Computed values

| formula | space group | method | ωp [eV] | square root of the mean-square Fermi velocity [×10⁵ m/s] | bulk resistivity × electron mean free path [×10⁻¹⁶ Ω m²] | smallest intraband plasma frequency [eV] | largest principal plasma frequency [eV] | resistivity–mean free path product along the best axis [×10⁻¹⁶ Ω m²] |
|---|---|---|---|---|---|---|---|---|
| La2Pd6GeB | R-3m | DFT-r2SCAN | 2.89 | 2.87 | 19.0 | 2.27 | 3.83 | 11.2 |